DFT results

Compound, Space group, System, Functional, Remark, Calculated lowest direct band-gap energy E_dir [eV]
CaGeMg (001), "Pnma, #62", film thickness 16.6 Å, DFT-PBEsol, doubtful: the gap is so narrow that the bands may be crossed or inverted, 0.077
InKTe2, "I4/mcm, #140", -, HISS+SOC, -, 2.314